Simulation summary

Within HSE06, BaHfP2 [R-3m] is found to have a computed bandgap of 0.00 eV.